NaLiMn2S4 in Pm was studied in PBEsol, where its computed band gap equals 0.00 eV. Within PBE, ScTi3N4 (scandium titanium nitride) in Pm-3m, No. 221 (+2% equibiaxial strain in (001)) is found to have a computed band gap of 0.00 eV. AgLiGeS3 in P2_1, No. 4 was studied in r2SCAN, where its computed band gap equals 2.08 eV. Within AM05, SiGe in Pnma, No. 62 (+3% [010] uniaxial strain, lateral dimensions fixed) is found to have a computed band gap of 0.00 eV. In experiments on Si0.5Ge0.5 (alloy, amorphous), the optical gap is 1.43 eV (film, hydrogenated a-Si,Ge:H, about 50 at.% Ge, magnetron sputtered, Tauc plot). Within PBE, Sr2ScNbO6 (strontium scandium niobium oxide) in Amm2, No. 38 is found to have a computed band gap of 1.64 eV. Within r2SCAN, Ti2TaNbN4 (titanium tantalum niobium nitride) in P2/m, No. 10 is found to have a computed band gap of 0.00 eV. Within LDA, ilmenite-type ZnSiO3 is found to have a computed band gap of 3.64 eV. CaNiOS in Pmmm was studied in revPBE, where its computed band gap equals 0.00 eV. Sc2InAlO6 (scandium indium aluminum oxide) in R3, No. 146 (P = 6 GPa) was studied in HSE03, where its computed band gap equals 5.52 eV. ZnPtO3 (zinc platinum oxide) in Cmcm, No. 63 (P = 4 GPa) was studied in revPBE, where its computed band gap equals 1.14 eV. Within LDA, YScGaN3 (yttrium scandium gallium nitride) in P3m1, No. 156 is found to have a computed band gap of 0.65 eV. Within PBEsol, O3-CoNaO2 in R-3m, No. 166 (+3% [1-100] uniaxial strain, lateral dimensions fixed) (remark: doubtful) is found to have a computed band gap of 0.69 eV.